Simulation summary

PdPtLa2 (space group #166)
functional: DFT (r2SCAN)
lattice constant a: 4.254 Å
lattice constant c: 20.85 Å
density: 8.834 g/cm³
mean distance to the nearest neighbour: 2.997 Å
shortest distance between two atoms: 2.986 Å

CdFrI3 (space group #12), (001) surface, film thickness 18.2 Å
functional: PET-MAD-S 1.6 (machine-learned potential)
surface energy: 0.07 J/m2

Pt3In (space group P63/mmc), (0001) surface, 4.6 Å film
functional: hybrid DFT (HSE06)
calculated band gap: 0.00 eV
experimental value: bulk Pt3In (Cu3Au type, Pm-3m): band gap = 0 eV (a metal, no gap)

Mo2Ti2CN (space group #44), (010) surface, film thickness 8.4 Å
functional: DFT (r2SCAN)
density of states within about 0.2 eV of the Fermi level: 0.768 states/eV per atom

PdRh2 (space group #164), (0001) surface, film thickness 13.2 Å
functional: DFT (r2SCAN)
mean distance to the nearest neighbour: 2.687 Å
distance between the film's outermost nuclei: 11.00 Å
shortest distance between two atoms: 2.652 Å

Mo4Zr (space group #87), (100) surface, film thickness 10.7 Å
functional: HSEsol
remark: doubtful: it includes the strain energy of another functional's geometry
surface energy: 2.94 J/m2

RhFe4Zr5 (space group #123), (101) surface, film thickness 12.4 Å
functional: DFT (r2SCAN)
remark: doubtful: it includes the strain energy of another functional's geometry
surface energy: 2.17 J/m2

TiO2 (space group C2/c)
functional: DFT (PBEsol)
remark: doubtful
hole mass (harmonic mean over directions): 2.365 m_e
experimental value: TiO2 (anatase, I41/amd): hole mass = 0.8 m_e

AgSrSi (space group #119)
functional: r2SCAN+SOC
density of states within about 0.4 eV of the Fermi level: 0.521 states/eV per atom

AlTa3C2 MAX phase, Sc_Ta center (3-fold site), site fraction 1/24
functional: DFT (PBEsol)
remark: doubtful
substitution energy: -0.18 eV

ordered Cd0.5Zn0.5O (space group #33), (010) surface, film thickness 13.7 Å
functional: HSEsol
calculated smallest direct gap: 1.877 eV

Y2Sc2Ge2N (space group I4/mmm), (100) surface, 10.6 Å film
functional: DFT (r2SCAN)
work function: 3.39 eV